Calculated properties

r2SCAN+rVV10//rev-vdW-DF2 gives atomic H adsorbed on Si-terminated tetragonal MoSi2(112) precovered with 9.7 CO per nm² (1.24 nm² cell) (remark: the same calculation in rev-vdW-DF2 missed its lab check on clean surfaces; the surface itself rearranges; the layer rearranges into a lower form than its reference; may include a further rebuilding of the surface) a H2(g)-referenced formation energy of 2.17 eV and a change in adsorption energy relative to the clean surface (positive = weaker binding) of 2.79 eV. DFT-HSE06 predicts that V_Si near the interface of HfO2/SiO2 on Si(001) (3.0 Å from interface 1 into the Si, upper (001) Si face in contact with SiO2, 4×Si bonds at the site, EF at Si valence-band top, chemical potential from Si) (remark: one site in one model; a nearby site is lower; a lower state of another sort isn't counted; not converged with the cell's size; not checked against measurements) has a formation energy of the +1 charge state of 4.11 eV. HISS gives interstitial O near the interface of HfO2 on Si(001) (0.9 Å into the amorphous HfO2 from interface 2, the lower (001) face of Si against HfO2, bonded to 1 Hf + 1 Si at charge 0, bonded to 1 Hf + 1 Si at charge -2, Fermi level at the VBM of Si, against O2 molecules) (remark: one site in one model; the defect moves or rebonds away from this site; not checked against measurements) a formation energy of the 0 charge state of -3.96 eV. DFT-HSE06 gives Ge on Hf's site near the interface of monoclinic HfO2(001) on amorphous SiO2 (0.5 Å into the monoclinic HfO2 from interface 2, at a site bonded to 7 O, Fermi level at the VBM of monoclinic HfO2, against Ge and hcp Hf) (remark: one site in one model; a hybrid's energy for a metal is a doubtful reference; not checked against measurements) a formation energy of the +2 charge state of 3.63 eV, a formation energy of the 0 charge state of 6.05 eV, a formation energy of the -1 charge state of 10.63 eV and a formation energy of the -2 charge state of 14.40 eV. DFT-HSE06 gives a V_O filled by one H in amorphous Ga-Sn-O, Ga:Sn = 1:1 (site mean, EF set to the CBM, μ values = ½E(O2) and ½E(H2)) (remark: a learned potential made the glass; not checked against measurements) an energy required to form the defect in charge state +1 of 3.26 eV. DFT-r2SCAN predicts that a V_As defect in the vicinity of the interface between Al2O3 and the In-terminated (001) surface of InAs (2.0 Å into the InAs from interface 1, the upper cation-terminated (001) face of InAs against Al2O3, at a site bonded to 4 In, Fermi level at the VBM of InAs, against grey As) (remark: one site in one model; includes a wider rearrangement of the stack; the defect moves or rebonds away from this site; not checked against measurements) has a formation energy of the -1 charge state of 2.60 eV. DFT-HSE06 predicts that an O vacancy near the interface of SiO2 on relaxed Si0.75Ge0.25(001) (3.1 Å into the amorphous SiO2 from interface 1, at a site bonded to 2 Si, Fermi level at the VBM of Si0.75Ge0.25, against O2 molecules) (remark: one site in one model; not converged with the cell's size; not checked against measurements) has a formation energy of the +2 charge state of 8.45 eV. r2SCAN+rVV10//rev-vdW-DF2 gives atomic H adsorbed on Si-terminated tetragonal WSi2(112) precovered with 7.2 O per nm² (1.24 nm² cell) (remark: the same calculation in rev-vdW-DF2 missed its lab check on clean surfaces; the surface itself rearranges; the layer rearranges into a lower form than its reference; the search may have missed a lower arrangement of the layer; may include a further rebuilding of the surface) a H2(g)-referenced formation energy of -0.54 eV and a change in adsorption energy relative to the clean surface (positive = weaker binding) of 0.15 eV. rev-vdW-DF2 gives Al(CH3)2 adsorbed on the Al/Co-terminated (110) surface of CoAl precovered with Al at 14.3 nm⁻² (A = 0.91 nm²) (remark: this method missed its lab check on clean surfaces; an adsorbed state may be short-lived) an E_f [reference phases: Al(s), CH4(g), H2(g)] of 0.63 eV and a change in adsorption energy relative to the clean surface (positive = weaker binding) of 0.70 eV. r2SCAN+rVV10//rev-vdW-DF2 gives C2 adsorbed on Al/Ru-terminated RuAl(110) (remark: the same calculation in rev-vdW-DF2 missed its lab check; the slab's lower magnetic state isn't used) a formation energy ΔEf with respect to gaseous CH4 and H2 of 3.44 eV. rev-vdW-DF2 gives CH3CH2O* on Rh(111) bearing 2.5 pre-adsorbed N,N′-dimethylacetamidinate (Me-amd) ligands per nm² (1.57 nm² cell, Me-amd: N,N'-dimethylacetamidinate) (remark: this method missed its lab check on clean surfaces) a ΔE_form with CH4, H2O and H2 gases as the energy reference of 1.25 eV. DFT-r2SCAN predicts that a Ga vacancy near the interface of Si3N4 on the polar faces of Al0.25Ga0.75N (3.9 Å into the Al0.25Ga0.75N from interface 2, the N face, (000-1), of Al0.25Ga0.75N against Si3N4, at a site bonded to 4 N, Fermi level at the VBM of Al0.25Ga0.75N, against α-Ga) (remark: one site in one model; the defect moves or rebonds away from this site; not checked against measurements) has a formation energy of the +3 charge state of 6.25 eV, a formation energy of the +2 charge state of 6.85 eV and a formation energy of the -2 charge state of 9.89 eV. DFT-HSE06 gives near-interface oxygen vacancy in a-ZrO2/a-SiO2 (with the Fermi level at the a-ZrO2 VBM and O2 molecules as reference state, 2.7 Å into a-SiO2 from interface 2, 2 silicon neighbors) (remark: one site in one model; not converged with the cell's size; not checked against measurements) a formation energy of the +2 charge state of -0.23 eV and a formation energy of the +1 charge state of 3.34 eV. HSE06 (relaxed in HSE06) gives a substitutional chlorine impurity (Cl_O) in amorphous In-Ga-Zn-O of composition In:Ga:Zn = 1:4:1 (site mean, EF set to the CBM, μ values = ½E(Cl2) and ½E(O2)) (remark: a learned potential made the glass; not checked against measurements; some of its traps are shallow in r2SCAN, and may ionise in a larger cell) an energy required to form the defect in charge state -1 of 3.25 eV. DFT-HSE06 gives substitutional C on the Si site near the Al2O3/4H-SiC(0001) interface (5.9 Å into the 4H-SiC from interface 1, the Si face, (0001), of 4H-SiC against Al2O3, at a site bonded to 4 C, Fermi level at the VBM of 4H-SiC, against graphite and Si) (remark: one site in one model; not checked against measurements) a formation energy of the 0 charge state of 3.80 eV. optB88-vdW//rev-vdW-DF2 predicts that BH2 adsorbed on Pt(111) (remark: the same calculation in rev-vdW-DF2 missed its lab check; some starts fell apart, so it may be short-lived) has a formation energy ΔEf with respect to gaseous BH3 and H2 of -1.83 eV.